DFT results

Within r2SCAN+rVV10, RuCp2 adsorbed on bare amorphous InGaZnO4 (coverage 0.86 per nm², intact) (remark: one small patch, and a learned potential made the glass; a bond of the surface opens) is found to have a shortest bond from adsorbate Ru to surface In of 2.82 Å, a largest change in Ru-C bond length on adsorption of 0.070 Å and a largest change in C-C bond length on adsorption of 0.013 Å.